Rh2TiW(110) (P4/mmm) (7.9 Å film) was studied in DFT-PBEsol, where its work function Φ equals 4.34 eV.
CGeSi2(110) (I-42d) (5.3 Å film) was studied in DFT-PBEsol, where its work function Φ equals 4.72 eV.
A two-dimensional structure of GeSb2Se4 (R3m) (1 layer) was studied in LDA+SOC (remark: doubtful), where its work function Φ equals 5.11 eV.
Within DFT-PBE, ordered Hf0.5Ti0.5Si(010) (Pmc2_1) (15.4 Å film) is found to have a work function Φ of 3.93 eV.
Within r2SCAN+rVV10, the (001) surface of alpha-Sr2VO4 (I4/mmm) (6.3 Å film) is found to have a work function Φ of 1.99 eV.
Within WC, Al2CoNi(110) (P4/mmm) (8.2 Å film) (remark: doubtful) is found to have a work function Φ of 4.88 eV.
Within DFT-PBE, RuSeTe(100) (Pmn2_1) (3.9 Å film) is found to have a work function Φ of 4.78 eV.
The (100) surface of TiMoN (I-4m2) (6.4 Å film) was studied in DFT-r2SCAN, where its work function Φ equals 3.88 eV.
NiPdSi2(100) (P2_1) (9.0 Å film) was studied in DFT-PBE, where its work function Φ equals 4.88 eV.
A two-dimensional structure of S4TaW was studied in DFT-r2SCAN, where its work function Φ equals 5.98 eV.
A two-dimensional structure of CrGe2Te6W (R3) (2 layers) was studied in DFT (LDA) (remark: doubtful), where its work function Φ equals 4.80 eV.
The (110) surface of Ta5As4 (I4/m) (20.8 Å film) was studied in DFT-r2SCAN, where its work function Φ equals 4.02 eV.
4H-Ag(0001) (P6_3/mmc) (16.9 Å film) was studied in DFT-PBEsol (remark: doubtful: the k-mesh, or the interpolation on it, may be too coarse), where its work function Φ equals 4.43 eV. In experiments on Ag (Fm-3m), the work function is 4.7 eV (photoelectric).
A (001) film of MnB (about 8 Å thick, with Co for the outermost Mn) was studied in DFT (LDA), where its work function Φ equals 5.33 eV.
Within DFT-PBEsol, C3TaTiW(11-20) (P3m1) (9.2 Å film) is found to have a work function Φ of 4.16 eV.
The (001) surface of LiGe (I41/amd) (11.4 Å film) was studied in DFT-PBE, where its work function Φ equals 3.15 eV.
CoSn2(101) (I4/mcm) (10.2 Å film) was studied in DFT-PBEsol, where its work function Φ equals 4.38 eV.
Within DFT-PBE, the (11-20) surface of CoPd (R-3m) (8.0 Å film) is found to have a work function Φ of 4.56 eV.
The (100) surface of YNi2Ge2 (I4/mmm) (8.1 Å film) was studied in DFT-PBE, where its work function Φ equals 4.22 eV.
Mo2TaW(010) (Cmm2) (6.8 Å film) was studied in DFT (LDA), where its work function Φ equals 4.59 eV.
Within DFT-PBE, the (001) facet of O2V(R) (7.1 Å film) is found to have a work function Φ of 4.82 eV. When VO2 (P21/c) is measured, the work function is 4.81 eV.
Within DFT (LDA), a two-dimensional structure of GeSSe (P3m1) (2 layers) (remark: doubtful) is found to have a work function Φ of 5.98 eV.
Within DFT-PBE, CoRh(11-20) (P-6m2) (3.9 Å film) is found to have a work function Φ of 4.10 eV.
D019 Mg3Sn(0001) (12.9 Å film) was studied in r2SCAN+SOC, where its work function Φ equals 3.60 eV.
As4Mo5(110) (I4/m) (13.5 Å film) was studied in DFT-r2SCAN, where its work function Φ equals 4.18 eV.
beta-AlPt(110) (19.7 Å film) was studied in DFT-PBE, where its work function Φ equals 4.78 eV.
Within rev-vdW-DF2, the (100) surface of YSc4N5 (C2/m) (4.7 Å film) is found to have a work function Φ of 4.05 eV.
Within DFT-PBE, delta-AuSn(10-10) (7.6 Å film) is found to have a work function Φ of 4.17 eV.
Within rev-vdW-DF2, a (10-10)-oriented film of Zn (about 11 Å thick) is found to have a work function Φ of 4.46 eV.
Within DFT-PBE, a neutral Ga vacancy in a sheet of GaS (36-atom cell) (remark: doubtful) is found to have a work function Φ of 6.31 eV.
Within DFT-PBE, the (010) surface of KCO2 (Pbam) (11.1 Å film) is found to have a work function Φ of 3.90 eV.
AlB2-type B2Mg(11-20) (P6/mmm) (7.7 Å film) was studied in PBE+D3(BJ), where its work function Φ equals 4.47 eV.